Calculated properties

Within MACE-MPA-0 (machine-learned potential), inverse Heusler Mn2CoAl (F-43m) (+1.6% biaxial strain in the (001) plane) is found to have an atomic volume of 11.9 Å3/atom.
ZnCd2MgTe4 (I-4) (-1% biaxial strain in the (001) plane) was studied in PET-OMat-S (machine-learned potential), where its atomic volume equals 33.8 Å3/atom.
Within PBE0, BiAgCs2Cl6 (Fm-3m) (on the lattice of Cs2AgInCl6) is found to have a calculated direct gap E_g,dir of 4.591 eV.
ordered Ge0.75Si0.25 (Cm) was studied in GFN1-xTB (tight binding), where its calculated direct gap E_g,dir equals 0.529 eV.
Within HSE, AlN is found to have a calculated direct gap E_g,dir of 5.394 eV. In experiments on it, the band gap is 6.2 eV (2H, direct).
ordered In0.5Al0.5N (P3m1) was studied in LDA, where its calculated direct gap E_g,dir equals 1.099 eV. In the lab, In0.5Al0.5N (alloy, wurtzite, P63mc) shows an optical gap of 2.56 eV (film, sputtered on sapphire, degenerate n-type 10^20-10^21 cm-3, Burstein-Moss shifted).
Within r²SCAN, ordered Hf0.5Ti0.5N (Pmmn) (-1% biaxial strain in the (001) plane) is found to have an atomic volume of 10.5 Å3/atom.
Within GGA-PBEsol, Ge2PbC3 (P3m1) (-1.5% uniaxial strain along [0001]) is found to have an atomic volume of 14.1 Å3/atom.
Within PET-MAD-S 1.6 (machine-learned potential), AlBN2 (R3m) (remark: without LO-TO splitting) is found to have a highest-frequency Γ mode without LO–TO splitting of 1048 cm⁻¹.
ordered AlP0.5As0.5 (F-43m) was studied in PBE0@PBE, where its calculated band gap equals 2.76 eV.
A two-dimensional crystal of TiHfSe2Te2 (+1% biaxial strain in its plane) was studied in GGA-PBE, where its E(ε) − E(0) equals 1.347 meV per atom and its mean in-plane 2D stress (positive = tensile) equals 0.598 N/m.
Within GW (G0W0@PBE), In2GeHfO7 (Cm) is found to have a calculated band gap of 3.84 eV.